Computed values

formula & case & method & remark & result \\
\hline
CH$_3$C(CH)NCCH$_3$(ads) → CH$_3$C(CH)N(ads) + CH$_3$C(ads) on CoSi$_2$(111) with Si termination & - & RPBE//rev-vdW-DF2 & not checked against measurements & reaction energy E$_{rxn}$, non-interacting separate adsorbates 0.13 eV \\
pristine Ru(0001) & reaction Ru(cymene)(chd) → Ru(cymene)* + chd* (Ru(cymene)(chd) = (1,3-cyclohexadiene)(p-cymene)ruthenium) at a full inhibitor layer of aniline (bound by aniline → C6H6N* + ½ H2; 1.9 per nm²), 1.57 nm² supercell & optB88-vdW//r2SCAN+rVV10 & not checked against measurements; a spectator ligand has slipped on or left its metal; its electronic state is in doubt & ΔE$_r$ for forming the adsorbed products from the non-interacting reactants 0.20 eV \\
amorphous SiO$_2$ with 4.1 OH/nm² & reaction O-H* + Hf(MeCp)2Me(OMe) → O-Hf(MeCp)2Me* + MeOH (Hf(MeCp)2Me(OMe) = methoxo(methyl)bis(methylcyclopentadienyl)hafnium) at a full inhibitor layer of butylphosphonic acid (bound by BuPO3H2 + OH* → PC4H10O3* + H2O; 3.4 per nm²), 1.45 nm² supercell & optB88-vdW//r2SCAN+rVV10 & not checked against measurements; one patch of a glass that a learned potential made; the separated products may be too high; the slab has a lower form & reaction energy to the fully separated products, referenced to the separated reactants 1.99 eV \\
elementary step cyclo[C(CH$_2$)CHCHCHCHCH]* + O* -> cyclo[C(CH)CHCHCHCHCH]* + OH* on the Mo(110) surface & - & r2SCAN+rVV10//rev-vdW-DF2 & not checked against measurements & reaction energy E$_{rxn}$, non-interacting separate adsorbates 1.02 eV \\
reaction Ti(CH3CH(CH3)O)2(NH2)* → Ti(CH3CH(CH3)O)(NH2)* + CH3CH(CH3)O* on N/Ti-terminated TiN(100) & - & rev-vdW-DF2 & this method puts whole depositions too far uphill & reaction energy E$_{rxn}$, non-interacting separate adsorbates 0.92 eV \\
reaction Rh(acac)* + H* → Rh* + Hacac* on Rh(111) & Hacac: acetylacetone (enol), acac: acetylacetonate & rev-vdW-DF2 & this method puts whole depositions too far uphill & reaction energy E$_{rxn}$, non-interacting separate adsorbates 0.25 eV \\
hydroxylated m-HfO$_2$(-111) (2.3 terminal OH/nm², 2.3 bridging OH/nm²) & reaction Hf(NMe2)4 → HfC6H18N3* + C2H6N(H)* (in which the surface's O-H bond parts, with what it took from the surface in brackets; Hf(NMe2)4 = tetrakis(dimethylamido)hafnium), 1.31 nm² supercell & rev-vdW-DF2//r2SCAN+rVV10 & not checked against measurements & reaction energy with the products still adsorbed and the surface annealed, referenced to the separated reactants -4.21 eV \\
H-terminated Si(100)-(2×1), one H per surface dimer atom & reaction Si-H* + MoCl5 → Si-MoCl4* + HCl at a full inhibitor layer of butylphosphonic acid (bound by BuPO3H2 + H* → PC4H10O3* + H2; 5.1 per nm²), less one molecule per cell,, 1.18 nm² supercell & HSE06-D3(BJ)//r2SCAN+rVV10 & not checked against measurements & ΔE$_r$ for forming the adsorbed products from the non-interacting reactants 1.97 eV \\
the reaction Ir(acac)(CO)2* + H* → Ir(CO)2* + Hacac* on Ir(111) & Hacac: acetylacetone (enol), acac: acetylacetonate & optB88-vdW//rev-vdW-DF2 & this method puts whole depositions too far uphill & reaction energy E$_{rxn}$, non-interacting separate adsorbates 0.54 eV \\
reaction Al(CH3)2(Cp)* → Al(CH3)2* + (Cp)* on Al-terminated θ-CuAl2(001) & - & RPBE//rev-vdW-DF2 & this method puts whole depositions too far uphill & reaction energy E$_{rxn}$, non-interacting separate adsorbates -0.61 eV \\
the reaction CH3NH2* → CH2NH2* + H* on Ni/Si-terminated NiSi(010) (axes b < a < c) & - & rev-vdW-DF2 & not checked against measurements & reaction energy E$_{rxn}$, non-interacting separate adsorbates -0.40 eV \\
bare cubic TaN(100), distorted & reaction H2 → H* + H* (with one H going to the surface's N), 1.54 nm² supercell & rev-vdW-DF2//r2SCAN+rVV10 & not checked against measurements; a structure isn't fully relaxed; its electronic state is in doubt; the ideal slab's distortion is peculiar to this cell & ΔE$_r$ for forming the adsorbed products from the non-interacting reactants -0.30 eV \\
the reaction CNH* → CN* + H* on Si-terminated tetragonal MoSi2(112) & - & r2SCAN+rVV10//rev-vdW-DF2 & not checked against measurements & reaction energy E$_{rxn}$, non-interacting separate adsorbates -0.18 eV \\
elementary step SiO* → O* + Si* on the Al-terminated (110) surface of γ-phase TiAl & - & optB88-vdW//rev-vdW-DF2 & not checked against measurements & reaction energy E$_{rxn}$, non-interacting separate adsorbates -0.57 eV \\
Si$_{0.5}$Ge$_{0.5}$(100)-(2×1) surface, each dimer atom capped by one Cl & etch step (*Ge)(*Si)SiCl2 → the surface without it + SiCl2(g) (SiCl2 leaving; once the site has reacted with 1 Cl2), 1.22 nm² surface cell & HSE06-D3(BJ)//r2SCAN+rVV10 & not checked against measurements; includes the strain of a crowded layer; one random arrangement of the alloy & ΔE$_{rxn}$ before desorption of the products 1.73 eV \\
surface reaction CHCO_ads → CH_ads + CO_ads over W(110) & - & rev-vdW-DF2 & not checked against measurements & reaction energy E$_{rxn}$, non-interacting separate adsorbates -0.30 eV \\